DFT results

With r2SCAN+D3(BJ), we obtain for C14H8N2 [P21] (remark: doubtful: this method may have relaxed the cell to another structure than the given one; without LO-TO splitting) a highest zone-center phonon of 3239 cm-1. With vdW-DF3-opt2, we obtain for Sr₂CoNbO₆ (strontium cobalt niobium oxide) [Fm3̄m, no. 225] (remark: without LO-TO splitting) a highest zone-center phonon of 816 cm-1. With DFT (PBEsol), we obtain for Hf₃ZnO (hafnium zinc oxide) [Cmcm, no. 63] (remark: without LO-TO splitting) a highest zone-center phonon of 452 cm-1. Calculations on Cs3NaPd2H4 [Amm2] with DFT (PBEsol) (remark: without LO-TO splitting) yield a highest zone-center phonon of 1741 cm-1. With DFT (PBEsol), we obtain for InAl2 [I4/mmm] (remark: without LO-TO splitting) a highest zone-center phonon of 262 cm-1. Calculations on K₂AgCuTe₂ (potassium silver copper telluride) [P6̄m2, no. 187] with r2SCAN meta-GGA (remark: without LO-TO splitting) yield a highest zone-center phonon of 170 cm-1. With DFT (PBEsol), we obtain for Pd₂CuGe (palladium copper germanide) [Fm3̄m, no. 225] (remark: without LO-TO splitting) a highest zone-center phonon of 196 cm-1. Calculations on Cd₂Hg₂S₃Se [Pmm2, no. 25] with MACE-MPA-0 (machine-learned potential) (remark: without LO-TO splitting) yield a highest zone-center phonon of 252 cm-1.